DFT results

According to r2SCAN, YMnB2 (Pnma) has an enthalpy of formation of -0.47 eV/atom.

According to r2SCAN, MgPtMoO6 (P2/c) has an enthalpy of formation of -1.80 eV/atom.